{"formula": "pyrochlore bismuth stannate", "sg": "Fd-3m", "case": "conduction-band electrons", "xc": "HSE06 + spin-orbit coupling", "thermopower S with 1e+18 carriers/cm³ at 900 K [uV/K]": -609, "thermopower S with 1e+19 carriers/cm³ at 900 K [uV/K]": -414, "thermopower S with 1e+20 carriers/cm³ at 900 K [uV/K]": -237, "thermopower S with 1e+21 carriers/cm³ at 900 K [uV/K]": -134}
{"formula": "rhombohedral CsLuS₂", "sg": "R-3m", "case": "holes", "xc": "HSE06 + spin-orbit coupling", "thermopower S with 1e+18 carriers/cm³ at 900 K [uV/K]": 707, "thermopower S with 1e+19 carriers/cm³ at 900 K [uV/K]": 510, "thermopower S with 1e+20 carriers/cm³ at 900 K [uV/K]": 317, "thermopower S with 1e+21 carriers/cm³ at 900 K [uV/K]": 156}
{"formula": "beta-gallium nitride", "case": "holes", "xc": "r²SCAN + spin-orbit coupling", "thermopower S with 1e+18 carriers/cm³ at 900 K [uV/K]": 771, "thermopower S with 1e+19 carriers/cm³ at 900 K [uV/K]": 573, "thermopower S with 1e+20 carriers/cm³ at 900 K [uV/K]": 376, "thermopower S with 1e+21 carriers/cm³ at 900 K [uV/K]": 188}
{"formula": "rhombohedral CaBi₂SnO₆", "sg": "R3", "case": "conduction-band electrons", "xc": "HSE06 + spin-orbit coupling", "thermopower S with 1e+18 carriers/cm³ at 900 K [uV/K]": -729, "thermopower S with 1e+19 carriers/cm³ at 900 K [uV/K]": -531, "thermopower S with 1e+20 carriers/cm³ at 900 K [uV/K]": -333, "thermopower S with 1e+21 carriers/cm³ at 900 K [uV/K]": -143}
{"formula": "tetragonal Ag₂CdSiTe₄", "sg": "I-42m", "case": "holes", "xc": "HSE06 + spin-orbit coupling", "thermopower S with 1e+18 carriers/cm³ at 900 K [uV/K]": 600, "thermopower S with 1e+19 carriers/cm³ at 900 K [uV/K]": 430, "thermopower S with 1e+20 carriers/cm³ at 900 K [uV/K]": 248, "thermopower S with 1e+21 carriers/cm³ at 900 K [uV/K]": 113}
{"formula": "monoclinic strontium peroxide", "sg": "C2/c", "case": "conduction-band electrons", "xc": "HSE06 + spin-orbit coupling", "thermopower S with 1e+18 carriers/cm³ at 900 K [uV/K]": -791, "thermopower S with 1e+19 carriers/cm³ at 900 K [uV/K]": -593, "thermopower S with 1e+20 carriers/cm³ at 900 K [uV/K]": -397, "thermopower S with 1e+21 carriers/cm³ at 900 K [uV/K]": -215}
{"formula": "CdS", "sg": "P63mc", "case": "holes", "xc": "r²SCAN + spin-orbit coupling", "thermopower S with 1e+18 carriers/cm³ at 900 K [uV/K]": 733, "thermopower S with 1e+19 carriers/cm³ at 900 K [uV/K]": 534, "thermopower S with 1e+20 carriers/cm³ at 900 K [uV/K]": 338, "thermopower S with 1e+21 carriers/cm³ at 900 K [uV/K]": 157}
{"formula": "orthorhombic LiCl·H₂O", "sg": "Cmcm", "case": "holes", "xc": "r²SCAN + spin-orbit coupling", "thermopower S with 1e+18 carriers/cm³ at 900 K [uV/K]": 881, "thermopower S with 1e+19 carriers/cm³ at 900 K [uV/K]": 683, "thermopower S with 1e+20 carriers/cm³ at 900 K [uV/K]": 485, "thermopower S with 1e+21 carriers/cm³ at 900 K [uV/K]": 289}
{"formula": "cubic copper(I) hexafluoroantimonate", "sg": "Fm-3m", "case": "holes", "xc": "r²SCAN + spin-orbit coupling", "remark": "The undoped crystal's own electrons and holes change the coefficient by 10 μV/K or more up to 10²¹ per cm³ at 300 K, up to 10²¹ at 600 K and up to 10²¹ at 900 K, and the second set's often at heavier doping and lower temperature too. Those values, of which some even have their sign reversed, hang on the overlap, and on giving electrons and holes the same relaxation time. r2SCAN can close a real gap. HSE06 gives these bands a gap of 0.42 eV", "thermopower S with 1e+18 carriers/cm³ at 900 K [uV/K]": -41, "thermopower S with 1e+19 carriers/cm³ at 900 K [uV/K]": -40, "thermopower S with 1e+20 carriers/cm³ at 900 K [uV/K]": -38, "thermopower S with 1e+21 carriers/cm³ at 900 K [uV/K]": -5}
{"formula": "beta-bismuth tantalate", "case": "conduction-band electrons", "xc": "r²SCAN + spin-orbit coupling", "thermopower S with 1e+18 carriers/cm³ at 900 K [uV/K]": -749, "thermopower S with 1e+19 carriers/cm³ at 900 K [uV/K]": -550, "thermopower S with 1e+20 carriers/cm³ at 900 K [uV/K]": -352, "thermopower S with 1e+21 carriers/cm³ at 900 K [uV/K]": -154}
{"formula": "triclinic Cd(CH₄N₂S)₂(SCN)₂·2H₂O", "sg": "P-1", "case": "holes", "xc": "r²SCAN + spin-orbit coupling", "remark": "The holes are so heavy that they may hop rather than move in bands, which the calculation assumes", "thermopower S with 1e+18 carriers/cm³ at 900 K [uV/K]": 754, "thermopower S with 1e+19 carriers/cm³ at 900 K [uV/K]": 556, "thermopower S with 1e+20 carriers/cm³ at 900 K [uV/K]": 357, "thermopower S with 1e+21 carriers/cm³ at 900 K [uV/K]": 153}
{"formula": "trigonal CsAu₃Se₂", "sg": "P-3m1", "case": "conduction-band electrons", "xc": "HSE06 + spin-orbit coupling", "thermopower S with 1e+18 carriers/cm³ at 900 K [uV/K]": -672, "thermopower S with 1e+19 carriers/cm³ at 900 K [uV/K]": -474, "thermopower S with 1e+20 carriers/cm³ at 900 K [uV/K]": -281, "thermopower S with 1e+21 carriers/cm³ at 900 K [uV/K]": -118}